crystal  symmetry  case  functional  result
MgHgSe2  P3m1  Mg vacancy  r²SCAN+rVV10 with HSE06 band edges  zero-phonon transition energy for electron capture by the q = -1 defect 0.52 eV; reorganization energy for electron capture by the q = -1 defect 0.51 eV; average phonon energy ⟨ħω⟩ for electron trapping at a defect of charge -1 22 meV; Huang–Rhys factor S (lower bound, electron capture, q = -1) 23.5; classical energy barrier to non-radiative electron capture by the defect in charge state -1 0.00 eV
CdAl4O7  C2/c  (110) surface, outermost layer O, subsurface Al, from the bulk band edges  HSE06  IP 7.77 eV